Simulation summary

GGA-PBEsol gives neutral antisite Ag on the In sublattice (next to 7 Au and 1 In) in Au₆AgIn₃ (P2₁/m) (40-atom supercell, elemental reference states) a defect formation energy of 0.77 eV.

GGA-PBEsol predicts that a neutral La vacancy in LaNiSiN (P4/nmm) (32-atom cell, from the pure elements) (remark: doubtful) has a defect formation energy of 4.93 eV.

GGA-PBEsol gives a neutral Al-site vacancy (next to 4 As) in InAlPAs (Pmm2) (32-atom supercell, elemental reference states) (remark: doubtful) a defect formation energy of 3.88 eV.

HSE predicts that a neutral Se self-interstitial in Sn₂SSe₂Te (C2/m) (24-atom supercell, elemental reference states) has a defect formation energy of 0.81 eV.

SCAN+rVV10 gives a neutral Pt vacancy (4-fold site) in Ca2RhPt3Si4 (P-4m2) (40-atom cell, from the pure elements) (remark: doubtful: it includes the strain energy of another functional's geometry) a defect formation energy of 3.42 eV.

GGA-PBEsol gives neutral antisite Te on the Cd sublattice (next to 4 Se) in CdHgSeTe (P3m1) (32-atom supercell, elemental reference states) a defect formation energy of 2.13 eV.

HSE predicts that a neutral F interstitial in Mg5VO6 (C2/m) (36-atom cell, from the pure elements) (remark: doubtful: it includes the strain energy of another functional's geometry) has a defect formation energy of 0.68 eV.

LDA predicts that neutral antisite Si on the Ni sublattice in YNi₂SiP (I4mm) (25-atom supercell, elemental reference states) (remark: doubtful: it includes the strain energy of another functional's geometry) has a defect formation energy of 1.82 eV.

PET-OMat-S (machine-learned potential) gives neutral antisite P on the In sublattice (site 2 of 3) in In₃GaP₄ (I2₁2₁2₁) (32-atom supercell, elemental reference states) a defect formation energy of 2.00 eV.

WC gives a neutral Ba interstitial in BaInVF6 (P3m1) (27-atom cell, from the pure elements) (remark: doubtful: it includes the strain energy of another functional's geometry) a defect formation energy of -1.50 eV.

LDA gives a neutral P-on-Ta antisite (site 1 of 3) in Ta3Nb3AsP5 (Cm) (36-atom cell, from the pure elements) (remark: doubtful: it includes the strain energy of another functional's geometry) a defect formation energy of 3.84 eV.

HSE predicts that a neutral S self-interstitial in Cd₂Zn₄S₃Se₃ (P3m1) (48-atom supercell, elemental reference states) has a defect formation energy of 1.63 eV.

GGA-PBEsol predicts that a neutral In vacancy (site 3 of 4) in In4Ga3AlAs8 (Pm) (32-atom cell, from the pure elements) (remark: doubtful) has a defect formation energy of 3.21 eV.

vdW-DF2 predicts that a neutral Al-site vacancy (6-fold site) in Y₃PdAl₅ (P31m) (27-atom supercell, elemental reference states) (remark: doubtful: it includes the strain energy of another functional's geometry) has a defect formation energy of 1.86 eV.

MACE-MPA-0 (machine-learned potential) gives a neutral N-site vacancy (next to 1 Cr, 4 Nb and 1 Ta) in Ta₂NbCr₅N₄ (P4mm) (48-atom supercell, elemental reference states) a defect formation energy of 2.18 eV.

PET-OMat-S (machine-learned potential) gives a neutral Mg self-interstitial in MgCd₂Zn₂O₅ (Cm) (30-atom supercell, elemental reference states) a defect formation energy of 0.03 eV.

rMS-RPBEl gives neutral antisite Zn on the Cu sublattice (site 2 of 2) in Cu₄ZnAl₃ (Pmma) (32-atom supercell, elemental reference states) (remark: doubtful: it includes the strain energy of another functional's geometry) a defect formation energy of 0.79 eV.

HSE predicts that a neutral In-on-La antisite (10-fold site) in La3In4Ge (I4/mcm) (32-atom cell, from the pure elements) (remark: doubtful: it includes the strain energy of another functional's geometry) has a defect formation energy of 2.74 eV.

LDA predicts that a neutral Ba self-interstitial in BaSrGeO₄ (P2₁/m) (28-atom supercell, elemental reference states) (remark: doubtful: it includes the strain energy of another functional's geometry) has a defect formation energy of 0.12 eV.

SevenNet-0 (machine-learned potential) gives a neutral Mo-on-Ta antisite (next to 4 Mo and 4 Ta) in Ta3Mo (Fm-3m) (32-atom cell, Ta-rich) a defect formation energy of 0.22 eV.

r²SCAN gives neutral antisite S on the Pb sublattice in MgPb₂S₃ (Immm) (30-atom supercell, elemental reference states) a defect formation energy of 3.67 eV.

PET-OMat-S (machine-learned potential) gives a neutral Sr-site vacancy in SrNi₃Si₂ (P6₃/mmc) (36-atom supercell, elemental reference states) a defect formation energy of 2.78 eV.

PET-OMAD-S (machine-learned potential) predicts that a neutral Ti self-interstitial in Ti₃N (P6₃22) (nitrogen-rich, 24 atoms/cell) has a defect formation energy of 4.52 eV.

SevenNet-0 (machine-learned potential) gives a neutral Ba self-interstitial in BaAu₃Si (I4mm) (25-atom supercell, elemental reference states) a defect formation energy of 1.60 eV.

GGA-PBEsol predicts that neutral antisite Ti on the Si sublattice in TiPd₅Si (P4/mmm) (28-atom supercell, elemental reference states) has a defect formation energy of 1.72 eV.

r²SCAN+SOC predicts that a neutral Pt self-interstitial in Y₂Pt₄CuGe₃ (P4̄m2) (30-atom supercell, elemental reference states) (remark: doubtful: it includes the strain energy of another functional's geometry) has a defect formation energy of 1.09 eV.

rev-vdW-DF2 gives a neutral Sn interstitial in TiSnPt2Se8 (C2/m) (24-atom cell, from the pure elements) (remark: doubtful: it includes the strain energy of another functional's geometry) a defect formation energy of 0.56 eV.

r²SCAN gives a neutral Co-site vacancy in TiCoSn (P6₃/mmc) (36-atom supercell, elemental reference states) a defect formation energy of -0.06 eV.

PET-OMat-S (machine-learned potential) predicts that a neutral Mo-site vacancy in CaMo₂Ge₂C (P4/mmm) (24-atom supercell, elemental reference states) has a defect formation energy of 2.41 eV.

GGA-PBEsol gives a neutral H interstitial in Ca2Rh3CuSb4 (P-4m2) (30-atom cell, from the pure elements) a defect formation energy of -0.01 eV.

GGA-PBEsol gives neutral H in an interstitial position in CsK₂ScP₂O₈ (P3̄m1) (28-atom supercell, elemental reference states) (remark: doubtful) a defect formation energy of 2.58 eV.

r²SCAN gives neutral O in an interstitial position in WMo₃Se₆Te₂ (Imm2) (24-atom supercell, elemental reference states) (remark: doubtful: it includes the strain energy of another functional's geometry) a defect formation energy of 1.22 eV.